CCSD(T)//ωB97X-D3(BJ) run on dissociative electron capture by gaseous GeCl2I to give GeCl2⁻ and atomic iodine (remark: not checked against measurements) finished: 0 K thermochemical limit for the reaction = -0.72 eV